Compound  Case  Functional  Remark  Result
bare W(110)  C atom (bonded to 3 H and C) of intact adsorbed RuCpEt(CO)2, coverage 0.88 per nm²  r2SCAN+rVV10  -  distance from C to its nearest bonded H neighbour 1.09 Å; length of the longest carbon–hydrogen bond 1.10 Å; bonded C–C distance 1.52 Å; height relative to the topmost heavy atom of the surface before adsorption 3.4 Å
(0001) face of hexagonal-phase La2O3 after hydroxylation, with OH at an areal density of 10.0 nm⁻²  C atom (in C4H13HfN2O; bonded to 3 H and N; one of 4 alike) of the adsorbed product of the step O-Hf(NMe2)3* + H2O → O-Hf(NMe2)2(OH)* + HNMe2 (earlier: Hf(NMe2)4 binds at O-H and loses NMe2 as HNMe2), adsorption density 0.83 nm⁻²  r2SCAN+rVV10  one of several forms of this termination; the surface is metastable, as it has a lower form; the product may have lower forms  distance from C to its nearest bonded H neighbour 1.09 Å; length of the longest carbon–hydrogen bond 1.11 Å; r(C-N) 1.45 Å; height relative to the topmost heavy atom of the surface before adsorption 2.3 Å
OH-terminated α-cristobalite SiO2(101) bearing 4.9 single Si–OH groups per square nanometer  C atom (in a molecule with no bond to the surface; bonded to 3 H and N) of intact adsorbed MeNHNH2, adsorption density 0.61 nm⁻²  r2SCAN+rVV10  -  distance from C to its nearest bonded H neighbour 1.09 Å; length of the longest carbon–hydrogen bond 1.10 Å; r(C-N) 1.46 Å; height relative to the topmost heavy atom of the surface before adsorption 2.0 Å
clean Ir(111)  C atom (bonded to 3 H and Si; one of 2 alike) of intact adsorbed SiMe2Cl2, adsorption density 0.98 nm⁻²  r2SCAN+rVV10  at best metastable, as a reacted form is lower  distance from C to its nearest bonded H neighbour 1.09 Å; length of the longest carbon–hydrogen bond 1.10 Å; r(C-Si) 1.84 Å; height relative to the topmost heavy atom of the surface before adsorption 3.6 Å
OH-terminated bixbyite Y2O3(111) with a bridging OH density of 3.1 nm⁻²  C atom (in C2H5Zn; bonded to 2 H, C and Zn) of the adsorbed product of the step O-H* + ZnEt2 → O-ZnEt* + C2H6, adsorption density 0.52 nm⁻²  r2SCAN+rVV10  the product may have lower forms  distance from C to its nearest bonded H neighbour 1.09 Å; length of the longest carbon–hydrogen bond 1.10 Å; bonded C–C distance 1.53 Å; r(C-Zn) 1.95 Å; height relative to the topmost heavy atom of the surface before adsorption 2.7 Å
clean Mo(110)  C atom (bonded to 3 H, and to 3 Mo of the surface) of intact adsorbed CH3, adsorption density 0.89 nm⁻²  r2SCAN+rVV10  -  distance from C to its nearest bonded H neighbour 1.11 Å; length of the longest carbon–hydrogen bond 1.12 Å; shortest C–Mo bond length to the surface 2.28 Å; max. C-Mo bond length (adsorbate-substrate) 2.43 Å; height relative to the topmost heavy atom of the surface before adsorption 1.8 Å
clean Co(0001)  C atom (in CH3; bonded to 3 H, and to 3 Co of the surface) of the adsorbed product of the step OMe* → O* + CH3* (earlier: OMe is adsorbed alone), adsorption density 1.19 nm⁻²  r2SCAN+rVV10  the product may have lower forms  distance from C to its nearest bonded H neighbour 1.10 Å; length of the longest carbon–hydrogen bond 1.11 Å; shortest C–Co bond length to the surface 2.14 Å; max. C-Co bond length (adsorbate-substrate) 2.25 Å; height relative to the topmost heavy atom of the surface before adsorption 1.7 Å
α-Al2O3 (0001) (hydroxylated, bridging OH: 15.3 nm⁻²)  C atom (in a molecule with no bond to the surface; bonded to 2 H, N and C) of intact adsorbed BuNH2, adsorption density 0.73 nm⁻²  r2SCAN+rVV10  -  distance from C to its nearest bonded H neighbour 1.09 Å; length of the longest carbon–hydrogen bond 1.10 Å; r(C-N) 1.47 Å; bonded C–C distance 1.52 Å; height relative to the topmost heavy atom of the surface before adsorption 2.9 Å